Calculated properties

Compound, Symmetry, System, Functional, Remark, Result
Ge vacancy near the interface of HfO2/SiO2 on Si0.75Ge0.25(001) strained in-plane to Si, -, "interface 4 (SiO2 at the lower (001) face of Si0.75Ge0.25), 3.1 Å into Si0.75Ge0.25, bonded to 2 Ge + 2 Si", r²SCAN, one site in one model; shallow levels aren't counted, "equilibrium trap charge state with the Fermi level at Ev of Si0.75Ge0.25 0.00 e; favored charge state under n-type-limit conditions, EF = EC of Si0.75Ge0.25 -2 e"
bare a-HfO2 surface, -, "C atom (in C3H9Si; bonded to 3 H and Si; C-Si 1.90 Å) of reacted SiMe3Cl (split into C3H9Si (on O) and Cl (on Hf)), surface coverage 0.84 nm⁻²", r2SCAN ΔSCF on r2SCAN+rVV10 geometries, "not checked against measurements; one small patch, and a learned potential made the glass; other products may be lower", "C 1s binding energy shift relative to C bonded to 3 H and one Si in gas-phase SiMe3Cl -0.59 eV; initial-state effect on the C 1s CLBE shift, referenced to C bonded to 3 H and Si in SiMe3Cl vapor 0.82 eV; screening part of the carbon 1s chemical shift, ref. C bound to 3 H and Si in gaseous TMCS -1.41 eV"
bare a-InGaZnO4 surface, -, "N atom (bonded to 2 C and Ta; one of 3 alike) of intact adsorbed Ta(NMe2)5, surface coverage 0.86 nm⁻²", HSE06 ΔSCF on r2SCAN+rVV10 geometries, "not checked against measurements; one small patch, and a learned potential made the glass; partly dissociated, with a bond stretched by over 18%; at best metastable, as a reacted form is lower; a bond of the surface opens", "N 1s core-level shift vs. N bonded to 2 C and Ta in gas-phase Ta(NMe2)5, averaged over 5 such atoms 0.60 eV"
bilayer of a-HfO2 on top of a-InGaZnO4, -, O atom (bonded to 4 Hf at 2.11 to 2.36 Å; 2.7 Å from the defect's centre; 3.4 Å into the amorphous HfO2 from the interface) at an O vacancy (charge +2; 1.9 Å into the amorphous HfO2 from the interface) in a stack, HSE06 ΔSCF, atoms' shifts narrowly missed their lab check; one small model of the interface; includes a wider rearrangement of the stack; atoms move off their sites; the defect has rebonded away from its first site, O 1s core-level shift (CLS) referenced to the same atom in the defect-free cell 0.53 eV
gas-phase ligand exchange between TiF4 and GeH4 to form TiHF3 and GeH3F, -, -, ωB97X-D3(BJ), -, "length of the reacting Ti–F bond in the first reactant 1.74 Å; Mayer bond order in reactant 1 of the Ti–F bond involved in the reaction 0.98; q(Ti) (Hirshfeld, reactant 1) 0.84 e; r(Ge-H) for the reacting bond of reactant 2 1.53 Å; Mayer bond order in reactant 2 of the Ge–H bond involved in the reaction 0.96; Hirshfeld partial charge on the Ge atom of the second reactant 0.24 e"
amorphous SiO2 with a surface concentration of 1.4 free –OH sites/nm², -, "etch step (*O)3Si(OH) + HF(g) → (*O)2SiF(OH) + *OH (HF breaking the Si-O back bond), at the Si atom initially coordinated to four O atoms at 1.62, 1.63, 1.65 and 1.66 Å, breaking the 1.66 Å bond, 1.45 nm² supercell", rev-vdW-DF2//r2SCAN+rVV10, "not checked against measurements; one patch of a glass that a learned potential made; one site of one small amorphous model; the surface is metastable, as it has a lower form", energy change on adsorption of the intact reactant (negative if bound) -0.43 eV
reaction Cu(hfac)2* → Cu(hfac)* + hfac* on Al-terminated θ-CuAl2(001) precovered with 1.6 CH3CH(CH2)CH3 per nm², -, "1.83 nm² cell, hfac: hexafluoroacetylacetonate", optB88-vdW//rev-vdW-DF2, the same calculation in rev-vdW-DF2 missed its lab check on clean surfaces' barriers; the surface itself rearranges; an adsorbed state may be short-lived; it may split as it lands; the layer has a lower arrangement that the search missed; the saddle has no imaginary mode on a rigid slab; the top lies below the separated reactants or products, Ea from the adsorbed reactant -0.01 eV
anatase titanium dioxide, I4_1/amd, "substitutional vanadium impurity at the Ti site, charge +2, spin 1/2, about C1 symmetry, nucleus: O with 1 V at 1.79 Å and 2 Ti at 2.08 to 2.10 Å, 2.62 Å from the atom with the most spin", DD-PBE0 on HSE06 geometries, "a lower, rearranged state exists", ¹⁷O isotropic hyperfine coupling constant -8.58 MHz; uniaxial hyperfine constant b of the oxygen-17 nucleus (A∥ = a + 2b) -8.80 MHz; eQV_zz/h at the ¹⁷O nucleus -2.15 MHz; local spin population from Voronoi analysis 0.052 electrons
non-crystalline In-Zn oxide of metal composition In:Zn = 1:5, -, "O atom (bonded to 1 In and 3 Zn; 2.56 Å from the defect) at interstitial H (charge -1; as H on metal; nearest metals Zn at 1.7 Å, Zn at 1.7 Å, Zn at 2.6 Å, In at 2.6 Å and In at 3.3 Å)", LAK on r2SCAN geometries, "such values missed their lab check; a learned potential made the glass; usually not the lowest form at this charge; the sign means little, as η is near 1", C_Q(¹⁷O) -3.68 MHz
t-phase Hf0.5Zr0.5O2 (P42/nmc) doped with 6.25% Al (cation-site basis) and 3.12% H (anion-site basis), -, "relaxed lattice parameters and positions (zero stress), one Hf15Zr15Al2O62H2 SQS, no configurational averaging", r²SCAN, "the same calculation in r2SCAN+rVV10 missed its lab check; the tetragonal cell is distorted, and is tetragonal only on average", E − E_Pca2_1 12.4 meV per formula unit
isolated Ta adatom on strained Ru(0001) (in-plane εxx = εyy = −1.5%), -, -, RPBE, the same calculation in r2SCAN+rVV10 missed its lab check on metal adatoms, energy of adsorption from the free atom (negative for stable adsorption) -7.106 eV
the aqueous cleavage of the Zr-O bond of Zr(OH)3-OZr(OH)3 (a cluster model of ZrO2) by acid hydrolysis with H3O⁺, -, "3 further explicit waters, etchant at 1 mol/L, hydrolysis", ωB97M-V/SMD//B3LYP-D4, "this method missed its lab check; includes the metal's uptake of water; the metal may hold too few waters; forms with a further bridge, which can be much lower, were left out", ΔGRC relative to isolated reactants (T = 25 °C) -110.0 kJ mol⁻¹; free energy barrier to Zr–O bond breaking measured from the isolated reactants at 25 °C -56.4 kJ mol⁻¹
CH3CH2CH2* dissociation to CH3CHCH2* + H* on the Ti5Si3(0001) surface exposing both Si and Ti, -, -, RPBE//rev-vdW-DF2, the program warned about an electronic state, Ea from the adsorbed reactant 0.95 eV
bare monoclinic ZrO2(-111), -, "reaction ZnEt2 → ZnEt* + Et* (dissociative adsorption), simulation cell of area 1.33 nm²", r2SCAN+rVV10, the saddle may be that of another motion, ZPE correction to the activation energy relative to the adsorbed state -0.02 eV; ΔZPE (separated reactants → transition state) -0.02 eV
"H-containing amorphous SiOCN (11 at.% H, simulated as Si40O40N18C10H14)", -, "reaction Si-O + H2S → Si-SH + H-O of one molecule with one Si-O bond, scission of a representative 1.62 Å bond, with 3 O and 1 N around the attacked silicon and 2 Si subtending 120° at the leaving oxygen", r2SCAN on r2SCAN+rVV10 geometries, not checked against measurements; the glass is a bond-switching model, ΔE(free molecule + empty glass → pre-reaction complex) -0.10 eV
ordered Ga0.875Al0.125As, F-43m, "substitutional Se impurity at the As site, site 16e of an ordered alloy, neighbours 1×Al and 3×Ga, ⟨d⟩ = 2.45 Å, most favourable growth regime, elemental-referenced chemical potentials of -1.45 eV (Se) and -0.9 eV (As)", r2SCAN with HSE06 band edges, not checked against measurements, ΔEf(q = +1) with the Fermi energy at the VBM -0.35 eV; formation energy with the Fermi level at midgap 0.39 eV